Simulation summary

Formula	Space group	System	Method	Result	lab value
CaZn₂P₂	#164	-	WC	calculated minimum direct energy gap 0.956 eV	-
SrTa₂S₅O	#8	ε_[001] = +1%, uniaxial	hybrid DFT (HSE06)	calculated minimum direct energy gap 2.119 eV	-
Ba₄Cd₂BiAsSb₂	#6	-	hybrid DFT (HSE06)	calculated minimum direct energy gap 0.854 eV; reciprocal of the direction-averaged inverse hole effective mass 0.335 mₑ	-
Sc₂ZnO₄	#160	under an applied pressure of 12 GPa	hybrid DFT (HSE06)	calculated minimum direct energy gap 4.995 eV	-
ordered Cd₀.₂₅Zn₀.₇₅Se₀.₇₅Te₀.₂₅	#8	ε_[001] = -3%, uniaxial	MN12-SX	calculated minimum direct energy gap 1.349 eV	-
B₅P₂As₂Sb	#160	-	hybrid DFT (HSE06)	calculated minimum direct energy gap 2.439 eV	-
CaBiO₃	#146	under an applied pressure of 15 GPa	hybrid DFT (HSE06)	calculated minimum direct energy gap 3.752 eV	-
Sc2InBN4	Pm	-	WC	calculated minimum direct energy gap 1.269 eV	-
Pb5S4Se	I4/mmm	-	hybrid DFT (HSE06)	calculated minimum direct energy gap 0.771 eV	-
ordered Ca₂MgSb₁.₅As₀.₅	#8	cell parameters taken from Sr₄Mg₂Sb₃As	PBEsol+D3	calculated minimum direct energy gap 0.935 eV	-
Th2As2Se	P-3m1	-	DFT (r2SCAN)	calculated minimum direct energy gap 0.854 eV	-
ordered Hf₀.₅Ti₀.₅GeO₄	#35	cell parameters taken from HfSnGe₂O₈	hybrid DFT (HSE06)	calculated minimum direct energy gap 3.449 eV	-
Sn3SiO8	Cmmm	-	r²SCANh	calculated minimum direct energy gap 2.983 eV	-
fluorite-type SrCl₂	#225	-	evGW0@r²SCAN	calculated minimum direct energy gap 8.610 eV	band gap = 7.5 eV
CuScTe₂	#122	-	hybrid DFT (HSE06)	calculated minimum direct energy gap 2.064 eV	-
Sr2OPo	P4/nmm	-	hybrid DFT (HSE06)	calculated minimum direct energy gap 2.636 eV	-